{"compound": "freestanding (101)-oriented tetragonal Hf0.5Zr0.5O2 (P42/nmc) thin film with a thickness of 8 cation layers", "system": "indexed using lattice parameters 3.6, 3.6 and 5.2 Å, Hf planes alternating with Zr planes, 4 exchange(s) of type O → 2 F per 45 Å² on each of the two surfaces", "method": "one-shot HSE06 on r2SCAN+rVV10 orbitals and geometries", "remark": "not checked against measurements; it may have no barrier to the lower form; only metastable; the k-mesh can miss a band edge", "E_vac − E_CBM(bulk) at the surface with the higher vacuum level [eV]": 3.00, "electron affinity E_vac − EC (bulk EC, lower of the two faces' vacuum levels) [eV]": 2.90}